First-principles data

According to HSE06 hybrid DFT, In substituting for Sc in rock-salt ScSe in Fm-3m (1 in 16) (remark: doubtful: it includes the strain energy of another functional's geometry) has an energy of substitution of 2.8 eV.

At the r2SCAN meta-GGA level, a substitutional As impurity at the Ge site in Ru2YGe2 in I4/mmm (1 of 10 replaced) shows an energy of substitution of -0.5 eV.

According to DFT (PBEsol), a substitutional Zn impurity at the Cu site in chalcopyrite copper indium telluride (1 of 8 replaced) has an energy of substitution of 0.2 eV.

According to r2SCAN meta-GGA, Te substituting for Sb (site 2 of 2) in In4Ga4As5Sb3 in Amm2 (1 in 6) (remark: doubtful) has an energy of substitution of 0.1 eV.

According to HSE06 hybrid DFT, a substitutional In impurity at the Zr site in monoclinic zirconium dioxide in P2_1/c (1 of 16 replaced) has an energy of substitution of 8.7 eV.

At the PET-MAD-S 1.6 (machine-learned potential) level, Cd substituting for In (12-fold site) in Ag7Cu2In3 in Pm (1 in 9) shows an energy of substitution of 0.0 eV.

At the PET-MAD-S 1.6 (machine-learned potential) level, As substituting for C (site 6 of 6) in GeSi3C3Sn in P1 (1 in 12) shows an energy of substitution of 0.6 eV.

At the AM05 level, a substitutional Mn impurity at the Si site in tetragonal iron disilicide (1 of 16 replaced) (remark: doubtful: it includes the strain energy of another functional's geometry) shows an energy of substitution of 1.2 eV.